compound & space group & case & theory & distance from the Ga atom to its nearest neighbour, Te (charge 0) [Å] & displacement of the Ga atom from the lattice site (charge 0) [Å] & distance from the Ga atom to its nearest neighbour, Te (charge -1) [Å] & displacement of the Ga atom from the lattice site (charge -1) [Å] \\
\hline
ordered Mg$_{0.75}$Cd$_{0.25}$Te & P$\bar{4}$3m & point defect Ga$_{Mg}$, an ordered alloy & DD-RSH-CAM & 2.82 & 0.01 & 2.88 & 2.00 \\